Calculated properties

* Sb-doped Zn2SnO4 (P4122) with 3.12% of the Zn sites substituted (7.7×10²⁰ cm⁻³), r2SCAN cell dimensions of the dopant-free crystal, periodic neutral dopants on 4-coordinate sites with O ligands, local point group 2, spin-orbit effects excluded: TASK on r²SCAN geometries (remark: the same calculation in HSE06 missed its lab check) calculated bandgap shift of the undoped host with the same number of added electrons and a uniform compensating background -0.028 eV, absorption-edge blueshift for the pristine host with as many added electrons and a uniform compensating background 0.858 eV, m*_opt (undoped host + jellium, same electron concentration) 0.414 mₑ, unscreened Drude plasma energy with the dopants replaced by jellium at the same free-electron density 1.60 eV